Calculated properties

formula & space group & system & method & quadrupole coupling constant C$_{Q}$(²⁷Al) [MHz] & Voronoi atomic spin population ρ [electrons] \\
\hline
wurtzite AlN & P63mc & Pt on Al's site, charge 0, spin 3/2, about C3v symmetry, nucleus: Al with 4 N at 1.88 to 1.89 Å, 3.14 Å from the atom with the most spin, mean of 3 alike & DD-PBE0 on HSE06 geometries & 2.39 & 0.008 \\